r²SCAN+rVV10 on rescaled rev-vdW-DF2 geometries predicts that one H atom replacing one Al atom 5.8 Å under the Al-terminated (100) face of RuAl (H sits at the side of the vacancy, whose formation is included) (remark: the same calculation in rev-vdW-DF2 missed its lab check on pure metals) has an E_f(H_Al) with μ_H = ½ E(H2, g) and μ_Al from bulk Al of 4.25 eV.